First-principles data

compound & symmetry & case & theory & valence band maximum below the vacuum level [eV] \\
\hline
LiCuO2 & C2/m & (10-1) surface & r²SCAN+U+rVV10 & 6.51 \\
orthorhombic Ba$_{2}$AuO$_{3}$ & No. 71 & (110) surface plane & r²SCAN+rVV10 & 3.40 \\
monoclinic CuO$_{2}$ & No. 14 & (100) surface plane & r²SCAN+U+rVV10 & 5.80 \\
monoclinic CaAs$_{2}$O$_{6}$ & No. 15 & (010) surface plane & r²SCAN & 7.36 \\
BaCuSb & P63/mmc & (10-10) surface & r²SCAN & 3.41 \\
hexagonal Be$_{2}$AlCN & No. 185 & (11$\bar{2}$0) surface plane & r²SCAN & 4.56 \\
monoclinic GaAl$_{2}$Sb$_{3}$ & No. 9 & (010) surface plane & r²SCAN+rVV10 & 4.98 \\
Be2GeTe4 & I-42m & (101) surface & r²SCAN+rVV10 & 5.27 \\
tetragonal BeZn$_{2}$Si$_{3}$As$_{6}$ & No. 122 & (110) surface plane & r²SCAN & 5.37 \\
orthorhombic GaAlSiO$_{5}$ & No. 62 & (010) surface plane & r²SCAN & 8.27 \\
tetragonal RbKBa$_{3}$Hf$_{2}$O$_{5}$ClF$_{5}$ & No. 129 & (001) surface plane & r²SCAN+rVV10 & 4.99 \\
trigonal In$_{3}$W$_{4}$Se$_{11}$ & No. 150 & (0001) surface plane & r²SCAN+rVV10 & 5.40 \\
Li2Fe2O3 & C2 & (001) surface & r²SCAN+U+rVV10 & 2.07 \\
monoclinic CuNb$_{2}$O$_{6}$ & No. 14 & (110) surface plane & r²SCAN+U+rVV10 & 7.94 \\
hexagonal Mg$_{4}$Zn$_{2}$As$_{2}$Te$_{3}$ & No. 194 & (11$\bar{2}$0) surface plane & r²SCAN+rVV10 & 5.16 \\
tetragonal Li$_{4}$Ca$_{2}$Cu$_{6}$As$_{4}$S$_{13}$ & No. 121 & (100) surface plane & r²SCAN & 4.80 \\
monoclinic Na$_{2}$CS$_{3}$ & No. 15 & (100) surface plane & r²SCAN+rVV10 & 4.74 \\
orthorhombic Sb$_{2}$TeSe$_{2}$ & No. 62 & (100) surface plane & r²SCAN+rVV10 & 5.17 \\
LiHf2N3 & C2/m & (131) surface & r²SCAN & 4.32 \\
orthorhombic K$_{2}$PdAs$_{2}$S$_{5}$ & No. 63 & (110) surface plane & r²SCAN & 4.18 \\
monoclinic Hf$_{5}$O$_{9}$F$_{2}$ & No. 4 & (001) surface plane & r²SCAN & 7.62 \\
orthorhombic Ba$_{6}$Ti$_{5}$OS$_{15}$ & No. 20 & (010) surface plane & r²SCAN & 4.25 \\
tetragonal MnPtI$_{4}$ & No. 132 & (110) surface plane & r²SCAN+U+rVV10 & 5.93 \\
tetragonal SrMg$_{2}$Al$_{2}$N$_{4}$ & No. 83 & (120) surface plane & r²SCAN & 2.69 \\